Simulation summary

crystal & space group & system & theory & cubic force at classical thermal amplitudes (% of harmonic) & percentage of the inverse lifetime of heat-carrying phonons due to four-phonon collisions & coherences' conductivity κ_C as a percentage of total lattice thermal conductivity \\
\hline
trigonal BaY6Si3B6O24F2 & P3m1, trigonal & T = 600 K & r²SCAN & 17 & 10 & 33 \\
monoclinic Ag2ZnF8 & P21/c, monoclinic & T = 300 K & r²SCAN & 20 & 16 & 19 \\
orthorhombic Sr2GeSe2S2 & Ama2, orthorhombic & T = 600 K & r2SCAN+rVV10 & 26 & 15 & 27 \\
rhombohedral CdGaSbS & R3m, rhombohedral & T = 300 K & r2SCAN+rVV10 & 19 & 18 & 0.00 \\
rhombohedral LaY2ScSe6 & R3, rhombohedral & T = 300 K & r2SCAN+rVV10 & 20 & 9 & 12 \\
KBiW2O8 & C2/c & at 600 K & r²SCAN & 21 & 23 & 53 \\
monoclinic GeAsSe & C2/m, monoclinic & T = 300 K & r2SCAN+rVV10 & 16 & 15 & 1 \\
Cu2FeGeS4 & I-42m & at 300 K & r²SCAN & 21 & 14 & 2 \\